{"compound": "the reaction Ti(N(CH3)2)4(g) + 2 SiHCl3(g) → TiSi2(s) + 4 HCN(g) + 4 CH4(g) + 6 HCl(g)", "method": "CCSD(T) with measured sublimation enthalpies and rev-vdW-DF2's formation energy of the solid", "reaction enthalpy at 298 K [eV]": 7.50}
{"compound": "the reaction Ni(iPr-amd)2(g) + 2 SiH4(g) → NiSi2(s) + 2 CH3CH(CH3)NCHCH3(g) + 2 CH3CN(g) + C2H4(g) + 5 H2(g)", "system": "iPr-amd: N,N'-diisopropylacetamidinate", "method": "ωB97M-V with measured sublimation enthalpies and rev-vdW-DF2's formation energy of the solid", "remark": "this method missed its lab check", "reaction enthalpy at 298 K [eV]": 1.11}
{"compound": "reaction W(C6H6)2(g) + 12 N2O(g) → W(s) + C6H6(g) + 6 CO2(g) + 3 H2(g) + 12 N2(g)", "method": "ωB97M(2) with measured sublimation enthalpies", "remark": "the same calculation in ωB97M-V missed its lab check", "reaction enthalpy at 298 K [eV]": -37.22}
{"compound": "the reaction 31 Ni(EtCp)2(g) + 12 SiHCl3(g) + 167 H2(g) → Ni31Si12(s) + 217 C2H4(g) + 36 HCl(g)", "method": "ωB97M-V with measured sublimation enthalpies and rev-vdW-DF2's formation energy of the solid", "remark": "this method missed its lab check", "reaction enthalpy at 298 K [eV]": 50.28}
{"compound": "reaction 1/2 [ScI3]2(g) + 5/2 SiH3N(CH3)2(g) → ScSi(s) + 5/2 CH3NCH2(g) + 3/2 SiI2(g) + 5 H2(g)", "method": "ωB97M(2) with measured sublimation enthalpies and rev-vdW-DF2's formation energy of the solid", "remark": "the same calculation in ωB97M-V missed its lab check", "reaction enthalpy at 298 K [eV]": 6.80}
{"compound": "reaction TaH3Cp2(g) + 6 SiH2I2(g) → TaSi2(s) + cyclo[CH(SiH3)CHCHCHCH](g) + 3 SiI4(g) + 5/3 CH3CCH(g) + 31/6 H2(g)", "method": "CCSD(T) with measured sublimation enthalpies and rev-vdW-DF2's formation energy of the solid", "reaction enthalpy at 298 K [eV]": 1.13}
{"compound": "the reaction Pt(CH3)2(cod)(g) + 45/4 O2(g) → Pt(s) + 10 CO2(g) + 13/2 H2(g) + 5/2 H2O(g)", "system": "cod: 1,5-cyclooctadiene", "method": "ωB97M(2) with measured sublimation enthalpies", "remark": "the same calculation in ωB97M-V missed its lab check", "reaction enthalpy at 298 K [eV]": -47.32}
{"compound": "reaction Rh(CH2CHCHCH2)Cp(g) + 15/2 H2(g) → Rh(s) + CH2CHCHCH2(g) + 5 CH4(g)", "method": "CCSD(T) with measured sublimation enthalpies", "reaction enthalpy at 298 K [eV]": -5.36}
{"compound": "reaction 1/2 [CoCl2]2(g) + 5/3 SiH3N(CH3)2(g) → CoSi(s) + 2/3 SiCl3N(CH3)2(g) + CH3NCH2(g) + 3 H2(g)", "method": "ωB97M-V with measured sublimation enthalpies and rev-vdW-DF2's formation energy of the solid", "remark": "this method missed its lab check", "reaction enthalpy at 298 K [eV]": -2.05}
{"compound": "the reaction 1/3 [CuCl]3(g) + 1/2 HCHO(g) → Cu(s) + 1/2 CO(g) + HCl(g)", "method": "ωB97M(2) with measured sublimation enthalpies", "remark": "the same calculation in ωB97M-V missed its lab check", "reaction enthalpy at 298 K [eV]": 0.11}
{"compound": "reaction Co(tmeda)Cl2(g) + 2/7 (CH3)2NNH2(g) → Co(s) + 6/7 tmeda(g) + 1/7 CH3N(CH3)CHCHN(CH3)CH3(g) + 4/7 HCN(g) + 2 HCl(g)", "system": "tmeda: tetramethylethylenediamine", "method": "ωB97M-V with measured sublimation enthalpies", "remark": "this method missed its lab check", "reaction enthalpy at 298 K [eV]": 2.09}
{"compound": "reaction Ti(CH3)2Cp2(g) + SiCl4(g) → TiSi(s) + 6 C2H2(g) + 4 HCl(g)", "method": "CCSD(T) with measured sublimation enthalpies and rev-vdW-DF2's formation energy of the solid", "reaction enthalpy at 298 K [eV]": 15.17}
{"compound": "the reaction NiCp2(g) + 10 H2O2(g) → Ni(s) + 10 CO2(g) + 15 H2(g)", "method": "CCSD(T) with measured sublimation enthalpies", "reaction enthalpy at 298 K [eV]": -29.37}
{"compound": "reaction 2 Ni(acac)2(g) + 14 Al(CH3)2Cl(g) + 13/2 H2(g) → Ni2Al3(s) + 4 Al(acac)(CH3)2(g) + 7 Al(CH3)Cl2(g) + 13 CH4(g)", "system": "acac: acetylacetonate", "method": "ωB97M-V with measured sublimation enthalpies and rev-vdW-DF2's formation energy of the solid", "remark": "this method missed its lab check", "reaction enthalpy at 298 K [eV]": -18.90}
{"compound": "reaction Al(CH3CH(CH2)CH3)3(g) + Ru(dmbd)(CO)3(g) → RuAl(s) + dmbd(g) + 3 CH3C(CH2)CH3(g) + 3 CO(g) + 3/2 H2(g)", "system": "dmbd: 2,3-dimethylbutadiene", "method": "ωB97M(2) with measured sublimation enthalpies and rev-vdW-DF2's formation energy of the solid", "remark": "the same calculation in ωB97M-V missed its lab check", "reaction enthalpy at 298 K [eV]": 3.13}
{"compound": "reaction 5 Mo((CH3)3CN)2(N(CH3)2)2(g) + 3/2 Si2H6(g) → Mo5Si3(s) + 10 CH3C(CH2)CH3(g) + 20 HCN(g) + 59/2 H2(g)", "method": "ωB97M-V with measured sublimation enthalpies and rev-vdW-DF2's formation energy of the solid", "remark": "this method missed its lab check", "reaction enthalpy at 298 K [eV]": 25.10}
{"compound": "reaction Co(acac)3(g) + 2 SiH4(g) → CoSi2(s) + 9/2 C2H2(g) + 6 CO(g) + 10 H2(g)", "system": "acac: acetylacetonate", "method": "ωB97M-V with measured sublimation enthalpies and rev-vdW-DF2's formation energy of the solid", "remark": "this method missed its lab check", "reaction enthalpy at 298 K [eV]": 14.63}